First-principles data

[r²SCAN+rVV10] monoclinic tungsten trioxide [P2_1/c], substitutional silicon on the tungsten site (Si_W) (site 2 of 2), 1/8 substitution: substitutional energy = 3.6 eV
[SevenNet-0 (machine-learned potential)] Mg3Cd3S4Te2 [P3m1], substitutional bromine on the tellurium site (Br_Te) (next to 3 Cd and 1 Mg), 1/8 substitution: substitutional energy = -1.1 eV
[WC] Ga6PAs5 [Pm], Sn substituting for Ga (site 3 of 6), 1 in 12 (remark: doubtful: it includes the strain energy of another functional's geometry): substitutional energy = 1.1 eV
[r²SCAN+rVV10+SOC] MgV4AlC2 [P-6m2], substitutional germanium on the aluminum site (Ge_Al), 1/4 substitution: substitutional energy = 0.1 eV
[MS1] Ta2NbVN4 [Pmm2], substitutional phosphorus on the nitrogen site (P_N) (next to 1 Nb, 3 Ta and 2 V), 1/16 substitution (remark: doubtful: it includes the strain energy of another functional's geometry): substitutional energy = 2.6 eV
[r²SCAN] Pd14ZnAs [Amm2], Rh substituting for Pd (site 1 of 7), 1 in 28: substitutional energy = 0.6 eV
[HSE06] BaWO4 (barium tungstate) [C2/c], substitutional palladium on the tungsten site (Pd_W), 1/4 substitution: substitutional energy = 12.6 eV
[r²SCAN+rVV10] La5Cu2Bi [I4/mcm], substitutional tin on the bismuth site (Sn_Bi), 1/4 substitution: substitutional energy = 0.4 eV